First-principles data

compound, space group, system, method, remark, result
RhPtCu6, P4/mmm, -, HSE06, -, average DOS within approximately ±0.4 eV of the Fermi level 0.402 states/eV per atom
DyNi4Cd, F-43m, "In_Cd defect, 1 out of 4", HSE06, not the ground state, average DOS within approximately ±0.4 eV of the Fermi level 0.681 states/eV per atom; spin polarisation near the Fermi level -52.90 %; cell spin magnetic moment 24.93 Bohr magnetons; largest local spin magnetic moment μ_spin 4.763 Bohr magnetons
CaAcOsO6, P312, -, PBEsol, -, average DOS within approximately ±0.4 eV of the Fermi level 0.539 states/eV per atom; spin polarisation near the Fermi level 35.39 %; largest local spin magnetic moment μ_spin 0.443 Bohr magnetons
TaMoCo5Pt, Amm2, "Hf substituting for Ta, 1 in 4", r2SCAN, -, average DOS within approximately ±0.4 eV of the Fermi level 0.698 states/eV per atom; spin polarisation near the Fermi level -21.33 %; cell spin magnetic moment 16.2 Bohr magnetons; largest local spin magnetic moment μ_spin 1.207 Bohr magnetons
Zr2NiAl8, P4/mmm, -, HISS, -, average DOS within approximately ±0.4 eV of the Fermi level 0.282 states/eV per atom
Sc12GaAl3, P4/mmm, "Mn_Sc defect (site 3 of 5), 1 out of 24", MS-PBEl, -, average DOS within approximately ±0.4 eV of the Fermi level 0.916 states/eV per atom; spin polarisation near the Fermi level 42.60 %; cell spin magnetic moment 7.838 Bohr magnetons; largest local spin magnetic moment μ_spin 3.473 Bohr magnetons
Cu7P, Fm-3m, "neutral Cu vacancy (next to 10 Cu and 2 P), 32-atom cell", rMS-RPBEl, -, average DOS within approximately ±0.4 eV of the Fermi level 0.293 states/eV per atom
SrZnGa, P6_3/mmc, "Cd_Zn defect, 1 out of 8", r2SCAN, -, average DOS within approximately ±0.4 eV of the Fermi level 0.622 states/eV per atom
VW2Fe4Ga, Pmmm, -, r2SCAN, doubtful, average DOS within approximately ±0.4 eV of the Fermi level 0.895 states/eV per atom; spin polarisation near the Fermi level 12.19 %; G_VRH 65.21 GPa; E_Hill 169.0 GPa; largest local spin magnetic moment μ_spin 2.465 Bohr magnetons; enthalpy of mixing ΔH_mix from the Pmmm end members V3Fe4Ga and W3Fe4Ga 33.36 meV per atom
Pt2B, P6_3/mmc, "In_Pt defect, 1 out of 16", r2SCAN+SOC, -, average DOS within approximately ±0.4 eV of the Fermi level 0.389 states/eV per atom
TiTaIr2Co4, Pmm2, "neutral Co vacancy (site 2 of 4), 32-atom cell", rev-vdW-DF2, -, average DOS within approximately ±0.4 eV of the Fermi level 1.116 states/eV per atom; spin polarisation near the Fermi level -3.63 %; cell spin magnetic moment 1.255 Bohr magnetons; largest local spin magnetic moment μ_spin 0.128 Bohr magnetons
YbZn11, I4_1/amd, -, optPBE-vdW, -, average DOS within approximately ±0.4 eV of the Fermi level 0.194 states/eV per atom